ωB97M-V/C-PCM//B3LYP-D4 gives the H3O⁺-assisted cleavage of the Si–N bond of Si(NHSiH3)2F-NHSiH3 (a Si3N4 model cluster) by HF in water (extra explicit H2O: 3, etchant: 1 mol/L, preassociated, mechanism: associative, path: alternative to lowest found) (remark: this method missed its lab check; ωB97M-V's Si-N barriers are far below those from measured etch rates) a Gibbs energy of activation at 25 °C taken as the largest increase from the reactants or any preceding minimum of 42.0 kJ mol⁻¹. r2SCAN-D4//PBE0-D3(BJ) predicts that the gas-phase reaction GeH3(nPr) → GeH2 + C3H8 (remark: not checked against measurements) has a reaction enthalpy change, ΔH_rxn (298 K) of 145.8 kJ mol⁻¹. r2SCAN+rVV10 gives the band of the scissor of SiH2 bonded to C and Si (one mode per cell) at the reacting site before the step SiH2CH3* → SiH* + CH4(g) (at two bonded surface atoms (Si-SiH2CH3 and Si-H)) on otherwise H-covered Si(110) (1.3 nm² cell) a harmonic wavenumber of 930 cm-1 and a harmonic wavenumber after deuteration (H → D) of 682 cm-1. r2SCAN+rVV10 gives CoCp2 adsorbed on hydroxylated monoclinic ZrO2(-111), with 4.5 bridging OH per nm² (coverage 0.75 per nm², intact) (remark: not checked against measurements) an adsorption energy, negative when adsorption is favourable of -0.94 eV. r2SCAN+rVV10 gives the band of the Ge-Si stretch of SiH3 bonded to Ge (2 modes per cell) at the reacting site after the step Si2H6(g) → SiH3* + SiH3* (at the two atoms of one dimer (bare Ge and bare Ge)) on Ge(001)-2×1 with adsorbed H on all spectator sites (in-plane cell area of 2.6 nm²) (remark: not checked against measurements; this method's intensities are noisy on Si and Ge, and weak ones by twofold or more; the product may have lower forms) an absolute IR intensity A per cell (E-field perpendicular to the surface) of 0.0 km/mol. r2SCAN+rVV10 predicts that the reaction AlBr2* + F* → Al vacancy + AlFBr2(g) at a top Al atom (originally bonded to 3 F and 3 O) on fluorinated α-Al2O3(0001) with 10.2×10¹⁴ F/cm² (reconstructed surface, 1.37 nm² cell) (remark: not checked against measurements; the starting site has a lower form; the surface has many rebuilt forms, and lower ones may exist) has an etch product desorption energy of 4.54 eV. scalar-relativistic r2SCAN predicts that a two-atom system of uncharged Si and Ir in free space (state: lowest found, energy reference: free atoms) (remark: not checked against measurements) has an interaction energy ΔE_int at 0.6 Å of 845.1 eV, an interaction energy ΔE_int at 0.7 Å of 498.2 eV and an interaction energy ΔE_int at 0.8 Å of 304.7 eV. transition-state theory on rev-vdW-DF2//r2SCAN+rVV10 gives the etch step *PtF5 + *F → PtF6(g) (the Pt is an adatom, and takes F from the terrace) on Pt(111) with 8.4 F per nm² on its terrace (1.07 nm² cell) (remark: not checked against measurements; its electronic state is in doubt; the products lie above the transition state) a log10 of the rate constant for crossing the barrier from the initial state, in s⁻¹, at 25 °C of -4.2, a log10 of the rate constant for crossing the barrier from the initial state, in s⁻¹, at 250 °C of 2.9 and a log10 of the rate constant for crossing the barrier from the initial state, in s⁻¹, at 600 °C of 6.6. LDA on r2SCAN+rVV10 geometries predicts that O-bound H⁺ at the 180° DW on (110) in o-HfO2 (Pca2_1) (with the tetragonal pattern reversed and the polar layers in register, charge +1, defect at (0.25, 0.75, 0.25) of the non-polar parent's cell, 3-fold O site, one defect per 73 Å² of wall, wall moving with oxygen crossing the cation plane) (remark: not checked against measurements; depends on the cell's width; a lower path may be missing; uncorrected for its images' field, which can attract the wall) has an activation energy for the domain wall to step through the defect (easier direction) of 0.224 eV, an activation energy for the domain wall to step through the defect (harder direction) of 0.334 eV, a maximum cumulative energy rise as the domain wall passes the defect, easier direction of 0.436 eV and an overall energy barrier for the domain wall to pass the defect, harder direction of 0.437 eV. LAK on r2SCAN geometries gives an O atom (neighbours Ga at 2.03 Å (which has 4 O), Zn at 2.04 Å (4 O), In at 2.09 Å (6 O), Zn at 2.11 Å (4 O); 3.61 Å from the defect) at interstitial H (charge -1; as H on metal; nearest metals Zn at 1.7 Å, In at 2.1 Å, Zn at 2.9 Å, Ga at 3.0 Å and In at 3.2 Å) in a-InGaZnO4 (remark: such values missed their lab check; a learned potential made the glass; usually not the lowest form at this charge; includes a lasting rearrangement of the glass) a ¹⁷O quadrupole coupling C_Q (eQV_zz/h) of -2.28 MHz and an electric-field-gradient (EFG) asymmetry η of 0.57. HSE06 (relaxed in HSE06) predicts that chlorine substituting for oxygen in amorphous indium gallium zinc oxide (In:Ga:Zn = 2:2:1) (O site, original bond lengths Ga–O 1.93 Å, In–O 2.09 and 2.15 Å, Zn–O 2.15 Å, EF at the CBM, referenced to ½Cl2 and ½O2) (remark: a learned potential made the glass; not checked against measurements; one site in one model; includes a lasting rearrangement of the glass) has an E_f (q = -1) of 3.35 eV. r2SCAN+rVV10 gives an adsorbed palladium cluster of 5 atoms on graphene (lowest in energy among the flat-lying isomers) a d_min(Pd-Pd) in the cluster of 2.65 Å, a d_min to surface C of 2.15 Å, a cluster charge by Bader (QTAIM) partitioning of 0.41 e, a Σm_Hirshfeld over the cluster atoms (spin only) of 1.1 μB and a binding energy of the cluster to the surface, relative to the free cluster in the same frozen geometry (positive if bound) of 2.65 eV.